First-principles data

With HSE06+D3(BJ), we obtain for Te substituting for Se (site 5 of 8) in ZrSn4S2Se8 (P3m1) (1 in 24) (remark: doubtful: it includes the strain energy of another functional's geometry) a substitution energy E_sub of 0.65 eV.
Calculations on Al4NP2As (Pmm2) with HSE06 (remark: doubtful) yield a computed band-gap energy of 0.32 eV.